{"compound": "Ga_Si near the interface of the Si3N4-capped polar faces of Al0.25Ga0.75N", "system": "5.6 Å into the amorphous Si3N4 from interface 1, the metal face, (0001), of Al0.25Ga0.75N against Si3N4, at a site bonded to 4 N", "method": "DFT-HSE06", "remark": "one site in one model", "total spin moment in charge state +1 [μB]": 0.00, "nearest-neighbor distance of the Ga atom, to N, charge state +1 [Å]": 1.823, "intrinsic atomic orbital charge, Ga atom, q = +1 [e]": 0.86}
{"compound": "a Si dangling bond (backed by three C) with Sb in place of the Si near the interface of nitrided SiO2 on the polar faces of 4H-SiC", "system": "0.7 Å into the 4H-SiC from interface 1, the Si face, (0001), of 4H-SiC against nitrided SiO2", "method": "DFT-HSE06", "remark": "one site in one model", "total spin moment in charge state +2 [μB]": 0.00, "nearest-neighbor distance of the Sb atom, to C, charge state +2 [Å]": 2.052, "intrinsic atomic orbital charge, Sb atom, q = +2 [e]": 1.38}
{"compound": "Ge dangling bond (backed by two O and one Ge) with B in place of the Ge near the interface of GeO2 on Ge(001) (model 2)", "system": "1.2 Å into the amorphous GeO2 from interface 1", "method": "DFT-HSE06", "remark": "one site in one model", "total spin moment in charge state 0 [μB]": 0.00, "nearest-neighbor distance of the B atom, to O, charge state 0 [Å]": 1.334, "intrinsic atomic orbital charge, B atom, q = 0 [e]": 0.40}
{"compound": "near-interface Al_Ga in an a-Al2O3/a-InGa3Zn2O8 stack", "system": "2.1 Å into the amorphous InGa3Zn2O8 from interface 1, at a site bonded to 4 O", "method": "DFT-HSE06", "remark": "one site in one model", "total spin moment in charge state 0 [μB]": 0.00, "nearest-neighbor distance of the Al atom, to O, charge state 0 [Å]": 1.773, "intrinsic atomic orbital charge, Al atom, q = 0 [e]": 1.29}
{"compound": "a Si vacancy near the interface of HfO2/SiO2 on Si(001)", "system": "1.7 Å into the Si from interface 1, the upper (001) face of Si against SiO2, at a site bonded to 4 Si", "method": "DFT-HSE06", "remark": "one site in one model; the defect moves or rebonds away from this site", "total spin moment in charge state +2 [μB]": 0.00, "shortest distance between Si atoms on opposite sides of the vacancy, charge state +2 [Å]": 3.00}
{"compound": "an O vacancy with added Cl near the interface of amorphous HfO2 on amorphous Al2O3", "system": "0.1 Å into the amorphous Al2O3 from interface 1", "method": "DFT-HSE06", "remark": "one site in one model; its depth differs with its charge", "total spin moment in charge state +2 [μB]": 1, "nearest-neighbor distance of the Cl atom, to Al, charge state +2 [Å]": 2.380, "intrinsic atomic orbital charge, Cl atom, q = +2 [e]": -0.24, "Hirshfeld spin moment of the O atom carrying the most spin, charge state +2 [μB]": 0.73}
{"compound": "Cr adatom defect in free-standing monolayer InSe", "method": "DFT-HSE06", "remark": "such sites, shapes and spins missed their lab check", "total magnetic moment (spin only) in charge state -1 [μB]": 5, "Cr–Se bond length to the nearest neighbor (q = -1) [Å]": 2.49, "vertical height of Cr above the outermost atomic layer of the monolayer, charge state -1 [Å]": 0.54, "Cr Bader charge, charge state -1 [e]": 0.74}
{"compound": "V_N–O pair near the SiO2/Al0.25Ga0.75N heterointerface on the polar faces", "system": "1.3 Å into the Al0.25Ga0.75N from interface 1, the metal face, (0001), of Al0.25Ga0.75N against SiO2", "method": "DFT-HSE06", "remark": "one site in one model", "total spin moment in charge state +1 [μB]": 0.00, "nearest-neighbor distance of the O atom, to Al, charge state +1 [Å]": 1.908, "intrinsic atomic orbital charge, O atom, q = +1 [e]": -0.75}